Computed values

- ordered Cu<sub>5</sub>Al<sub>0.5</sub>In<sub>0.5</sub> in P-62m, no. 189, +1% biaxial strain in the (0001) plane: optB88-vdW density of states within about 0.4 eV of the Fermi level 0.282 states/eV per atom
- ZrTaVMoS<sub>8</sub> in Pmm2, no. 25: TM density of states within about 0.4 eV of the Fermi level 0.444 states/eV per atom, spin polarisation near the Fermi level 27.40 %, largest spin moment on one atom 0.885 μB
- Fe<sub>7</sub>Re<sub>6</sub> in R-3m, no. 166: HSE06 density of states within about 0.4 eV of the Fermi level 0.542 states/eV per atom, spin polarisation near the Fermi level -22.90 %, largest spin moment on one atom 3.208 μB
- Pb<sub>3</sub>Mn<sub>5</sub>S<sub>8</sub> in P3m1, no. 156: PBEsol (remark: not the ground state) density of states within about 0.4 eV of the Fermi level 0.377 states/eV per atom, spin polarisation near the Fermi level -26.02 %, largest spin moment on one atom 4.275 μB
- Pb<sub>5</sub>Ge<sub>6</sub>C in Pm, no. 6, on the lattice of Sn5Ge6C: PBEsol density of states within about 0.4 eV of the Fermi level 0.422 states/eV per atom
- Zr<sub>3</sub>VS<sub>3</sub>Se<sub>5</sub> in P3m1, no. 156: rev-vdW-DF2 (remark: doubtful: the average over energy may be far from the value at the Fermi level itself, and can even change the other way) density of states within about 0.4 eV of the Fermi level 0.462 states/eV per atom
- V<sub>2</sub>ZrTaW<sub>4</sub>Si<sub>4</sub> in Amm2, no. 38: r²SCAN+SOC density of states within about 0.4 eV of the Fermi level 0.709 states/eV per atom
- PbSi<sub>5</sub>Ge<sub>6</sub> in P3m1, no. 156: r2SCAN density of states within about 0.4 eV of the Fermi level 0.137 states/eV per atom